{"compound": "TiC3O8", "space_group": "C2", "method": "PBEsol", "volume [Å³ per atom]": 9}
{"compound": "TaV3Si3Ge", "space_group": "Pm", "method": "PET-MAD-S 1.6 (machine-learned potential)", "remark": "doubtful: it relaxed to a cell whose proportions differ from the given one's by over 8%", "volume [Å³ per atom]": 14}